Benchmark for C15 TiBe2

Band gap: calculated: r2SCAN 0.00 eV; PBE 0.00 eV; PBEsol 0.00 eV | measured: 0 eV (a metal, no gap)
Density: calculated: PBEsol 3.37 g/cm³; r2SCAN 3.29 g/cm³; PBE 3.3 g/cm³ | measured: 3.262 g/cm³ (X-ray density)